Calculated properties

Q: What does HSE06 give for chi-WCo₃ (uniaxial strain ε = -3% along [0001]) (remark: doubtful)?
A: The strain energy per atom is 16.12 meV/atom and the tension-positive uniaxial stress is -14.46 GPa.